Calculated properties

## MgZn7Se8 (F-43m), lead atom occupying a magnesium lattice site (Pb_Mg), alloy with ordered site occupancies, growth conditions best suited to forming the defect, μ_Pb − μ_Pb(elemental) = 0 eV, μ_Mg − μ_Mg(elemental) = -1.6 eV
r2SCAN with HSE06 band edges results
remark: not checked against measurements
formation energy E_f of the defect with charge +2 for a Fermi level at the top of the valence band: -0.14 eV
formation energy E_f of the defect with charge +1 for a Fermi level at the top of the valence band: 0.39 eV
formation energy E_f of the defect with charge 0 for a Fermi level at the top of the valence band: 1.55 eV
formation energy for EF in the middle of the band gap: 1.55 eV